With a switching path (energies and Berry phases in r2SCAN+rVV10), we obtain for TlCaBr2Cl in Amm2 a theoretical polarization switching field of 7.9 MV/cm.
Calculations on orthorhombic perovskite sodium trifluorozincate with r2SCAN meta-GGA yield a high-frequency relative permittivity of 2.19, a min. optical phonon freq. of 72 1/cm, a maximum phonon frequency ω_max at Γ (with NAC) of 509 1/cm and a Na vibrational wavenumber (in phase with its own images) of 196 1/cm.
Calculations on cubic Th3AlC in Pm-3m with r2SCAN meta-GGA yield a total magnetic moment per atom of 0.00 Bohr magnetons per atom.
Calculations on hexagonal ThPdAl in P-62m with r2SCAN meta-GGA yield a plasma energy ħω_p (r2SCAN) of 3.06 eV, a r2SCAN square-wire resistivity ρ (w = 8 nm, T = 300 K) of 38.3 uOhm cm, a phonon contribution to the resistivity at 77 K (Ziman formula, r2SCAN meta-GGA) of 9.29 uOhm cm, a phonon-limited temperature coefficient of resistivity α (300 K) of 0.35 % per K, an electron transport lifetime τtr at 300 K (Drude model, r2SCAN) of 11.2 fs and a ratio of the largest to the smallest principal resistivity calculated with r2SCAN of 2.28.